Ca7Mn3F20 (P21/c); r2SCAN+U; V/N: 13.1 Å^3/atom
zuktamrurite (iron diphosphide); PBE; net magnetic moment μ: 0.00 Bohr magnetons per atom
hexagonal Mn2SbTe (P-6m2); r2SCAN; V/N: 23.4 Å^3/atom
triclinic silver fluoride Ag3F8 (P-1); HSE06; ΔHf: -1.03 eV/atom